Calculated properties

the gas-phase reaction Bi(OtBu)3 + HF → BiF(OtBu)2 + tBuOH / ωB97M(2)//PBE0-D3(BJ) (remark: not checked against measurements) / ΔH_298K for the reaction: -39.1 kJ/mol
amorphous SiO2 with 4.1 OH per nm², reaction O-H* + Ru(PhEt)(Et-chd) → O-Ru(PhEt)(Et-chd·H)* (Ru(PhEt)(Et-chd) = (1-ethyl-1,4-cyclohexadiene)(ethylbenzene)ruthenium) at a full inhibitor layer of butylphosphonic acid (bound by BuPO3H2 + OH* → PC4H10O3* + H2O; 3.4 per nm²), 1.45 nm² cell, gas at 10 Pa / transition-state theory on optB88-vdW//r2SCAN+rVV10 (remark: not checked against measurements; a structure isn't fully relaxed; from a constrained structure, not a true saddle; one patch of a glass that a learned potential made; the final products' energy is unknown; the slab has a lower form; with estimated vibrations) / log10 of the net rate per site in s⁻¹ at 150 °C, ignoring competing reactions: -65.5 / log10 of the net rate per site in s⁻¹ at 250 °C, ignoring competing reactions: -53.4 / log10 of the net rate per site in s⁻¹ at 350 °C, ignoring competing reactions: -45.2
HfO₂:Al (Pca2₁, 6.25% cation-site substitution, 1.56% of O sites vacant for charge balance), ε_biax = 0%, (111) film, one Hf₃₀Al₂O₆₃ SQS, monodomain, axes: 1 long, 3 along P (P = 0 in fluorite) / LDA (remark: not checked against measurements) / elastic constant C11: 374 GPa / elastic constant C22: 407 GPa / elastic constant C33: 412 GPa / elastic constant C23: 142 GPa / elastic constant C13: 124 GPa / elastic constant C12: 153 GPa
bare Cu(111) surface, surface Cu atom (bonded to 9 Cu, and to Ge of the adsorbate; 0.1 Å below the adsorbate-free surface's top heavy atom) beside reacted GeBr4 (split into Br2Ge (on Cu) and 2 × Br (on Cu)), surface coverage 1.14 nm⁻² / r2SCAN on r2SCAN+rVV10 geometries (remark: other products may be lower) / Cu Bader charge (ground state): -0.13 e / Q_Bader of Cu (final state, incl. core-hole charge): 0.36 e